DFT results

ωB97M-V//ωB97X-D3(BJ) gives gaseous CH2FCl (name: chlorofluoromethane) a vertical ionization energy of 11.71 eV and an adiabatic ionization energy of 11.49 eV.